Computed values

- Al4AsTe3 (I4/mmm, #139): DFT (LDA) elastic tensor component C33 112.9 GPa, elastic tensor component C44 28.28 GPa, Poisson's ratio ν_H in the Hill approximation 0.275, longitudinal wave velocity of the polycrystalline aggregate 4.670 km s⁻¹, polycrystalline transverse sound velocity 2.602 km s⁻¹, Θ_D (elastic) 306.2 K